DFT results

r2SCAN gives hexagonal AsBaNa (P-62m, hexagonal) a direction-averaged hole mass m<sub>h</sub> (harmonic mean) of 0.338 m_e.
HSE06+D3(BJ) gives rhombohedral C<sub>6</sub>H<sub>18</sub>B<sub>3</sub>Cl<sub>6</sub>N<sub>3</sub>Ge<sub>3</sub> (R3c, rhombohedral) a cell volume per atom of 13 Å3/atom.
r2SCAN predicts that 2H-LiS<sub>2</sub>Ta (remark: without LO-TO splitting) has a highest optical phonon frequency at Γ of 470 1/cm.
PBEsol predicts that cubic O<sub>6</sub>Sr<sub>2</sub>TaZr (Fm-3m, cubic) has a lowest optical phonon frequency at Γ (imaginary shown as negative) of -135.3 1/cm.